the gas-phase dissociative electron attachment e⁻ + GeH(NMe2)2 → Ge(NMe2)2 + H⁻
functional: B2GP-PLYP-D3(BJ)//ωB97X-D3(BJ)
remark: not checked against measurements
thermochemical threshold Eth(0 K): 0.73 eV

(101) surface of α-cristobalite SiO2 with a single-silanol density of 4.9 nm⁻², etch step (*O)3SiBr + HF(g) → (*O)2SiBrF + *OH (HF breaking the Si-O back bond), A_cell = 1.63 nm²
functional: r2SCAN+rVV10
zero-point energy correction to the barrier relative to the adsorbed reactant: -0.07 eV
ZPE(TS) − ZPE(separated reactants): 0.01 eV
zero-point vibrational energy (ZPVE) correction to the pre-reaction adsorption energy: 0.08 eV
vibrational zero-point correction to the product energy with respect to the infinitely separated reactants: 0.10 eV

amorphous ternary oxide containing indium and zinc in a mole ratio of 1 to 1, O atom (neighbours Zn at 1.98 Å (which has 4 O), Zn at 2.00 Å (4 O), In at 2.14 Å (6 O), Zn at 2.16 Å (4 O)), quenched sample no. 3, free of defects, convolved with a 1 eV broadening function, energies calibrated on the observed peak of ZnO
functional: LAK with a full core hole on r2SCAN geometries
remark: such values missed their lab check; a learned potential made the glass
E_onset (O K-edge, σ = 0.25 Mb): 531.68 eV
O K-edge XAS centroid (528–548 eV): 538.31 eV
X-ray absorption peak energy Ep (O K edge, 1st of 3 peaks): 533.5 eV
E_peak (O K-edge XAS, 2nd of 3 peaks): 535.6 eV
O K-edge XANES peak position (peak 3 of 3): 539.3 eV

c-diindium trioxide, Sc_In, charge +1, spin 1/2, on the In site with 6 O at a mean 2.19 Å, about C1 symmetry, nucleus: O with 3 In at 2.10 to 2.28 Å and 1 Sc at 2.17 Å, 2.67 Å from the atom with the most spin
functional: hybrid DFT (HSE06)
oxygen-17 hyperfine interaction tensor eigenvalue closest to zero: 9.76 MHz
¹⁷O principal hyperfine coupling constant (middle by magnitude): 10.3 MHz
¹⁷O HFC principal value Aii (greatest in magnitude): -51.1 MHz
core contribution to the ¹⁷O Fermi contact term: 17.7 MHz

a-HfO2 (6.7 OH/nm²), reaction Ru(tmm)(CO)3 → Ru(tmm)(CO)2* + CO (Ru(tmm)(CO)3 = tricarbonyl(trimethylenemethane)ruthenium) at a full inhibitor layer of trimethoxy(propyl)silane (bound by Si(nPr)(OMe)3 + H* → SiC5H13O2* + CH4O; 2.5 per nm²), less one molecule per cell,, 1.19 nm² supercell, gas pressure 10 Pa
functional: transition-state theory on HSE06-D3(BJ)//r2SCAN+rVV10
remark: not checked against measurements; one patch of a glass that a learned potential made; with estimated vibrations
decadic logarithm of the rate coefficient in s⁻¹ for reaction out of the adsorbed state at 250 °C: -6.2

Si-O bond-breaking step in wet etching of SiO2 (modeled by the SiF3-OSi(OH)2F cluster) by liquid water, neat H₂O, associative path, 3 added explicit H₂O
functional: r2SCAN-D4/SMD//B3LYP-D4
remark: this method missed its lab check
relative Gibbs energy of the pre-reactive complex (25 °C, separated reactants as zero): 1.8 kJ/mol
ΔG_TS1 relative to the sum of the isolated reactants (Si–O bond making, T = 25 °C): 10.6 kJ/mol
ΔG of the first intermediate (adduct) vs. separated reactants at 25 °C: -6.6 kJ/mol
ΔG‡(TS2, H transfer) measured from the separated reactants at 25 °C: -6.2 kJ/mol
free energy of intermediate 2 (an adduct) with respect to the isolated reactants at 25 °C: -7.1 kJ/mol
free energy of adduct intermediate IM3 with respect to the isolated reactants at 25 °C: 12.8 kJ/mol

COOH(ads) → CO(ads) + OH(ads) on Ru(0001)
functional: harmonic transition-state theory on rev-vdW-DF2
remark: this method missed its lab check on barriers
lg(k_fwd/s⁻¹) at 200 °C: 9.2
lg(k_fwd/s⁻¹) at 300 °C: 10.0
lg(k_fwd/s⁻¹) at 400 °C: 10.6
log10 of the site-normalized backward rate constant in s⁻¹ at unit coverages, 300 °C: 1.5

copper (Cu) (space group Fm-3m), [100] tensile deformation with full transverse and shear relaxation
functional: DFT (r2SCAN)
remark: past the first instability in r2SCAN
transverse strain ε_[010] under an applied tensile strain of 10%: -3.2 %
transverse strain ε_[010] under an applied tensile strain of 12.5%: -3.8 %
transverse strain ε_[010] under an applied tensile strain of 15%: -4.3 %
transverse strain ε_[010] under an applied tensile strain of 17.5%: -4.6 %
transverse strain ε_[010] under an applied tensile strain of 20%: -5.0 %
transverse strain ε_[010] under an applied tensile strain of 22.5%: -5.3 %

H2PO4⁻-induced splitting of WO2(OH)-OWO2OH (WO3 model cluster) at its W–O bond under aqueous conditions, 1 M etchant, 3 more waters treated explicitly, bond from the metal to the incoming group forms first
functional: r2SCAN-D4/SMD//B3LYP-D4
remark: this method missed its lab check; the change with temperature is unreliable; the metal has fewer neighbors than in many solids, so may react far more easily than its film; the metal may hold too few waters; ωB97M-V's barriers on metals are below measured ones; forms with a further bridge, which can be much lower, were left out
base-10 logarithm of the per-bond Eyring rate in s⁻¹ at 80 °C and an etchant concentration of 1 mol L⁻¹: 6.6
base-10 logarithm of the per-bond Eyring rate in s⁻¹ at 160 °C and an etchant concentration of 1 mol L⁻¹: 7.8

SiHCH3* → CH3* + SiH* on TiSi(210) (Si-term., b < c < a)
functional: rev-vdW-DF2
C-Si bond length in the transition state (breaking bond): 2.93 Å
imaginary frequency of the transition state (magnitude, rigid slab): 86 1/cm
Bader charge on the adsorbate in the transition state (net): -0.71 e
ZPE correction to Ea,fwd: -0.10 eV

diamond cubic elemental silicon (space group Fd-3m), Sn_Si-Si_i complex, charge +1, spin 1/2, about Cs symmetry, nucleus: Si with 4 Si at 2.35 to 2.44 Å and 1 Sn at 2.68 Å, 2.43 Å from the atom with the most spin, mean of 2 alike
functional: PBEsol on HSE06 geometries
remark: this charge is never the stable one; the isotropic part lacks core polarization
isotropic ²⁹Si hyperfine parameter A_iso: -30.3 MHz
axial spin-dipolar term b of the ²⁹Si A-tensor (A∥ = a_iso + 2b): -2.46 MHz

gaseous TaBr5⁻, doublet, anion of: tantalum pentabromide
functional: ωB97X-D3(BJ)
shortest central atom–ligand distance d(Ta–Br): 2.464 Å
center-to-ligand d_max(Ta–Br): 2.543 Å
Br-Ta-Br bond angle (min.): 90 degrees
maximum bond angle θ(Br-Ta-Br): 179 degrees

β-tantalum hemihydride (space group C222), lattice parameters a < b < c
functional: DFT (r2SCAN)
lattice constant a: 3.423 Å
lattice constant b: 4.744 Å
lattice constant c: 4.764 Å
experiment: a = 3.359, c = 3.398 Å (β, pseudo-cubic cell, gamma 90.5 deg, on the paper's own axes)

slab of Ge(111) whose top-layer atoms are each capped with one H, etch step (*Ge)SiH2F + H2O(g) → *GeH + SiH2F(OH)(g) (H2O breaking the last Si-Ge back bond), A_cell = 1.25 nm²
functional: transition-state theory on RPBE//r2SCAN+rVV10
remark: r2SCAN+rVV10 missed its lab check on barriers
base-10 logarithm of the reaction rate in s⁻¹ per unoccupied site, starting from the gaseous reactant at 1 Torr and 25 °C: -17.3
base-10 logarithm of the reaction rate in s⁻¹ per unoccupied site, starting from the gaseous reactant at 1 Torr and 250 °C: -9.3
base-10 logarithm of the reaction rate in s⁻¹ per unoccupied site, starting from the gaseous reactant at 1 Torr and 600 °C: -5.0

fragmentation of Ni(111)-bound BN(C(CH3)(NCH3))(CH3) into adsorbed atomic boron and adsorbed N,N'-dimethylacetamidinate (Me-amd), Me-amd: N,N'-dimethylacetamidinate
functional: harmonic transition-state theory on optB88-vdW//rev-vdW-DF2
remark: the same calculation in rev-vdW-DF2 missed its lab check on barriers
lg(k_fwd/s⁻¹) at 200 °C: -5.6
lg(k_fwd/s⁻¹) at 300 °C: -2.4
lg(k_fwd/s⁻¹) at 400 °C: -0.1
log10 of the site-normalized backward rate constant in s⁻¹ at unit coverages, 300 °C: 9.1

zinc-blende gallium monophosphide, Hf_Ga, growth conditions chosen to minimise the dopant's formation energy, chemical potentials of -1.82 eV (Hf) and 0 eV (Ga) referenced to the elements
functional: r2SCAN with HSE06 band edges + a polaron self-interaction correction
remark: not checked against measurements
defect formation energy ΔHD,q (q = 0, EF = EV): 2.83 eV

β-trisilicon tetranitride, O_i, charge state -1, total spin 1/2, point group approx. Cs
functional: PBEsol on HSE06 geometries
remark: this charge is never the stable one
N↑ − N↓ summed over all N atoms: 0.33 electrons
N↑ − N↓ summed over all O atoms: 0.67 electrons
N↑ − N↓ summed over all Si atoms: 0.00 electrons

gas-phase reaction SiH3(NiPr2) → SiH3 + NiPr2
functional: r2SCAN-D4//PBE0-D3(BJ)
remark: not checked against measurements
enthalpy of bond dissociation at 298 K: 330.0 kJ/mol

free-standing ZrO2 slab (parent phase: polar orthorhombic Pca21, orientation: (010), cation layers: 6), ε_biaxial = +3%, bare slab, polar axis ∥ [001]
functional: HSE06 on r2SCAN+rVV10 geometries
remark: not checked against measurements; it may have no barrier to the lower form; only metastable; the k-mesh can miss a band edge
mean electron affinity χ of the two faces, referenced to the bulk conduction band minimum: 3.26 eV

amorphous InGaZnO4 of low density (5.53 g/cm³), Zn atom (bonded to 4 O; to 5 O without the defect; 2.51 Å from the defect) at an O vacancy (charge 0; the missing O was bonded to 2 Ga and 3 Zn; nearest metals Zn at 1.7 Å, Ga at 1.7 Å, Ga at 2.3 Å, Zn at 2.4 Å and Zn at 2.5 Å)
functional: HSE06 on r2SCAN geometries
remark: such values missed their lab check; a learned potential made the glass
⁶⁷Zn quadrupolar coupling constant C_Q: 15.8 MHz

aqueous species Mg(HO2)(H2O)5⁺, octahedral, singlet, ligand bound by 1 O, protonated at O; ligand, in any protonation state: peroxide
functional: B3LYP-D4/C-PCM with no outer waters
internuclear distance between the most positively charged H and the O bonded to it: 0.970 Å
E_ZPE: 362.9 kJ/mol
coordination number of Mg: 6

Ca5Pt2 (space group C2/c), r2SCAN-optimized geometry with lattice parameters b < c < a
functional: hybrid DFT (HSE06)
average Fermi velocity: 4.91 ×10⁵ m/s

amorphous In-Ga-Zn oxide (In:Ga:Zn = 2:1:2), In atom (neighbours O at 2.03, 2.19, 2.23, 2.33 and 2.42 Å; H at 1.88 Å; nearest metal Ga at 2.96 Å; 1.88 Å from the defect) at an O vacancy holding one H (charge -1; as H on metal; the missing O was bonded to 3 In and 1 Ga; nearest metals Ga at 1.6 Å, In at 2.2 Å, In at 2.4 Å, In at 2.5 Å and Ga at 3.4 Å)
functional: HSE06 on r2SCAN geometries
remark: such values missed their lab check, which had only other elements; a learned potential made the glass; the structure isn't a minimum in HSE06; it may ionize in a larger cell; metals trap two of the electrons, and in HSE06 such forms are almost never as stable as charge +1
¹¹⁵In quadrupole coupling C_Q (eQV_zz/h): -181 MHz
η (EFG): 0.50

homogeneous gas reaction BCl3 + SiCl3 → BCl2 + SiCl4 (abstraction route)
functional: ωB97X-D3(BJ)
molar activation entropy from infinitely separated reactants along the doublet reaction path at 1 bar and 298 K: -167.6 J/(mol K)
ZPVE term in the enthalpy barrier for the doublet channel with respect to infinitely separated reactants: 0.9 kJ/mol